Task: estimate the r2SCAN+rVV10 result for the Ta_3 cluster on α-cristobalite SiO<sub>2</sub>(101) (2.4 OSiMe3/nm², 2.4 OH/nm²) (remark: this method missed its lab check; reactions weren't searched for, so a lower one may exist).
Answer: ΔE (surface-bond-breaking vs lowest-energy intact configuration) -4.62 eV

Q: What does r2SCAN+rVV10 give for Re5 cluster on defective freestanding 1L-MoS<sub>2</sub>, with 1 of every 16 top-face S atoms missing (remark: this method missed its lab check; reactions weren't searched for, so a lower one may exist)?
A: The ΔE (surface-bond-breaking vs lowest-energy intact configuration) is -1.56 eV.

Q: What does r2SCAN+rVV10 give for Mo_5/Si(100)-p(2×2), clean, asymmetric dimers (remark: this method missed its lab check; reactions weren't searched for, so a lower one may exist)?
A: The ΔE (surface-bond-breaking vs lowest-energy intact configuration) is -1.63 eV.